We ran PET-MAD-S 1.6 (machine-learned potential) on wurtzite InAs (space group P63mc) and found that its formation energy is -0.4 eV/atom. In experiments on InAs (F-43m), the formation enthalpy is -58.6 kJ/mol (298 K).

When Cd₃Ga₈ (space group Immm) is calculated with rev-vdW-DF2 (remark: doubtful: it includes the strain energy of another functional's geometry), the formation energy is 0.1 eV/atom.

We ran DFT-PBE on ordered NbTe₁.₅Se₀.₅ (space group P3m1) (remark: doubtful: it includes the strain energy of another functional's geometry) and found that its formation energy is -0.5 eV/atom.

When Heusler ZnCo₂Ge is calculated with PET-OMat-S (machine-learned potential), the formation energy is -0.1 eV/atom.

When HgBe₃S₂Se₂ (space group Pmm2) is calculated with r2SCAN+D3(BJ) (remark: doubtful: it includes the strain energy of another functional's geometry), the formation energy is -0.8 eV/atom.

We ran DFT (LDA) on AuInNI (space group R3m) and found that its formation energy is 0.2 eV/atom.

We ran WC on Cd₄SSeTe₂ (space group P3m1) (P3m1 ordered phase, 30% dissimilar pairs) (remark: doubtful: it includes the strain energy of another functional's geometry) and found that its formation energy is -0.4 eV/atom.

When CsRb₂Mn₂F₉ (space group P6₃/mmc) is calculated with PBE+U, the formation energy is -2.9 eV/atom.